Q: What does HSE06 give for TiNi2SiGe [I4mm] (1 + 1 superlattice)?
A: The near-Fermi-level density of states (DOS, window half-width ≈ 0.4 eV) is 0.491 states/eV per atom.

Q: What does LAK give for HfNbSeSTe2 [P3m1] (superlattice with a 2 + 2 repeat)?
A: The near-Fermi-level density of states (DOS, window half-width ≈ 0.4 eV) is 0.431 states/eV per atom.

Task: estimate the EV93 result for AgCu [Cmmm].
Answer: near-Fermi-level density of states (DOS, window half-width ≈ 0.4 eV) 0.283 states/eV per atom

Task: estimate the HSE06 result for PdPtB [Pmn21] (superlattice with a 1 + 1 repeat).
Answer: near-Fermi-level density of states (DOS, window half-width ≈ 0.4 eV) 0.210 states/eV per atom, isotropic shear modulus μ (Hill approximation) 54.63 GPa, modulus of elasticity (Hill average) 150.7 GPa, highest zone-center phonon frequency of the computed cell 598.6 cm-1, Poisson's ratio from the Hill-averaged bulk and shear moduli 0.380 and longitudinal wave speed c_L in a polycrystal 4.566 km/s

Task: estimate the r2SCAN result for ordered Fe2In0.5Ga0.5 [P-3m1] (superlattice with a 1 + 1 repeat).
Answer: near-Fermi-level density of states (DOS, window half-width ≈ 0.4 eV) 0.339 states/eV per atom, spin polarization P close to the Fermi level -1.22 %, isotropic shear modulus μ (Hill approximation) 57.52 GPa, modulus of elasticity (Hill average) 152.2 GPa, second-order elastic constant C11 265.2 GPa and second-order elastic constant C12 101.7 GPa

Task: estimate the HSEsol result for TiTaRuCo3 [R3m].
Answer: near-Fermi-level density of states (DOS, window half-width ≈ 0.4 eV) 0.844 states/eV per atom

Q: What does PBEsol give for Hf6PtPd [Pm-3]?
A: The near-Fermi-level density of states (DOS, window half-width ≈ 0.4 eV) is 1.053 states/eV per atom.

Q: What does PBEsol give for BaNiS3 [P63/mmc] (remark: doubtful: the average over energy may be far from the value at the Fermi level itself, and can even change the other way)?
A: The near-Fermi-level density of states (DOS, window half-width ≈ 0.4 eV) is 0.511 states/eV per atom.

Task: estimate the PBEsol result for Y2PtAl [Amm2].
Answer: near-Fermi-level density of states (DOS, window half-width ≈ 0.4 eV) 0.904 states/eV per atom

Task: estimate the HSE06 result for VPt2Ga [P63/mmc].
Answer: near-Fermi-level density of states (DOS, window half-width ≈ 0.4 eV) 0.562 states/eV per atom, spin polarization P close to the Fermi level 28.16 % and largest local spin magnetic moment μ_spin 2.221 μB

Q: What does r2SCAN give for LaCeCu2Si2 [P-6m2] (superlattice with a 2 + 2 repeat)?
A: The near-Fermi-level density of states (DOS, window half-width ≈ 0.4 eV) is 1.482 states/eV per atom, the spin polarization P close to the Fermi level is 56.82 % and the largest local spin magnetic moment μ_spin is 0.513 μB.

Q: What does PBEsol give for fluorite-type PtAl2 [Fm-3m]?
A: The near-Fermi-level density of states (DOS, window half-width ≈ 0.4 eV) is 0.393 states/eV per atom, the isotropic shear modulus μ (Hill approximation) is 41.98 GPa, the modulus of elasticity (Hill average) is 114.5 GPa, the second-order elastic constant C11 is 186.9 GPa, the second-order elastic constant C12 is 116.1 GPa and the second-order elastic constant C44 is 47.03 GPa.

Task: estimate the LDA (VWN) result for Pt2In3 [P-3m1].
Answer: near-Fermi-level density of states (DOS, window half-width ≈ 0.4 eV) 0.264 states/eV per atom

Q: What does r2SCAN give for BaSrNi2Zn2Si2Ge2 [P2] (2 + 2 superlattice)?
A: The near-Fermi-level density of states (DOS, window half-width ≈ 0.4 eV) is 0.471 states/eV per atom.

Q: What does r2SCAN give for MoCrNi [Imma]?
A: The near-Fermi-level density of states (DOS, window half-width ≈ 0.4 eV) is 1.111 states/eV per atom.

Q: What does M06-SX give for MgCoPtSi2 [C2/m] (superlattice with a 1 + 1 repeat)?
A: The near-Fermi-level density of states (DOS, window half-width ≈ 0.4 eV) is 0.257 states/eV per atom.

Task: estimate the PBEsol+SOC result for Pu2Ir3Rh3B4 [P6/mmm] (superlattice with a 2 + 2 repeat).
Answer: near-Fermi-level density of states (DOS, window half-width ≈ 0.4 eV) 0.854 states/eV per atom, largest local spin magnetic moment μ_spin 4.792 μB and largest single-atom μ_orb (magnitude) 3.035 μB

Task: estimate the AM05 result for SrPt2Ge [R-3m].
Answer: near-Fermi-level density of states (DOS, window half-width ≈ 0.4 eV) 0.436 states/eV per atom

Q: What does r2SCAN give for zirconium monogermanide [Pnma]?
A: The near-Fermi-level density of states (DOS, window half-width ≈ 0.4 eV) is 0.298 states/eV per atom.

Q: What does LDA+U give for CsCl-type NdCd (remark: doubtful: the run may have ended in a false, metastable or unconverged electronic or spin state)?
A: The near-Fermi-level density of states (DOS, window half-width ≈ 0.4 eV) is 0.846 states/eV per atom, the spin polarization P close to the Fermi level is 20.32 % and the largest local spin magnetic moment μ_spin is 3.870 μB.

Q: What does LDA give for BaSrNi2Zn2Si4 [C222]?
A: The near-Fermi-level density of states (DOS, window half-width ≈ 0.4 eV) is 0.503 states/eV per atom.

Task: estimate the LDA result for LuScSe2 [P-6m2] (superlattice with a 2 + 2 repeat).
Answer: near-Fermi-level density of states (DOS, window half-width ≈ 0.4 eV) 0.458 states/eV per atom

Task: estimate the r2SCAN result for ZrMoMgC [P63mc].
Answer: near-Fermi-level density of states (DOS, window half-width ≈ 0.4 eV) 0.687 states/eV per atom

Q: What does r2SCAN give for ordered InSe0.5S0.5 [P4/nmm] (superlattice with a 4 + 4 repeat) (remark: doubtful: the k-mesh, or the interpolation on it, may be too coarse)?
A: The near-Fermi-level density of states (DOS, window half-width ≈ 0.4 eV) is 0.390 states/eV per atom.

Task: estimate the HSE06 result for Au4CuIn [Cmmm].
Answer: near-Fermi-level density of states (DOS, window half-width ≈ 0.4 eV) 0.239 states/eV per atom

Task: estimate the HSE12s result for Cu2Zn2Ge [P-3m1].
Answer: near-Fermi-level density of states (DOS, window half-width ≈ 0.4 eV) 0.196 states/eV per atom

Task: estimate the PBEsol result for Ta6AgAu [P4/mmm] (superlattice with a 1 + 1 repeat).
Answer: near-Fermi-level density of states (DOS, window half-width ≈ 0.4 eV) 0.864 states/eV per atom

Q: What does LDA give for manganese metal [Im-3m]?
A: The near-Fermi-level density of states (DOS, window half-width ≈ 0.4 eV) is 1.992 states/eV per atom.

Task: estimate the TASK result for Ni4InSb [F-43m] (remark: doubtful: the average over energy may be far from the value at the Fermi level itself, and can even change the other way).
Answer: near-Fermi-level density of states (DOS, window half-width ≈ 0.4 eV) 0.721 states/eV per atom

Q: What does HSE12s give for WRu2In [Fm-3m]?
A: The near-Fermi-level density of states (DOS, window half-width ≈ 0.4 eV) is 1.095 states/eV per atom.

Q: What does MGGAC give for CoPt2NiAl4 [Pmmm]?
A: The near-Fermi-level density of states (DOS, window half-width ≈ 0.4 eV) is 0.321 states/eV per atom, the spin polarization P close to the Fermi level is -5.54 % and the largest local spin magnetic moment μ_spin is 1.315 μB.

Q: What does GAM give for TaAu4Ag [P4/mmm]?
A: The near-Fermi-level density of states (DOS, window half-width ≈ 0.4 eV) is 0.476 states/eV per atom.